DFT results

- MoF₆ on amorphous InGaZnO₄ with 6.9 OH/nm², molecular adsorbate, areal density 0.86 nm⁻²: r2SCAN+rVV10 (remark: not checked against measurements; one small patch, and a learned potential made the glass; the surface is metastable, as it has a lower form; at best metastable, as a reacted form is lower in r2SCAN+rVV10; a bond of the surface opens) adsorption energy, defined as E(adsorbate/surface) − E(surface) − E(free adsorbate) -2.34 eV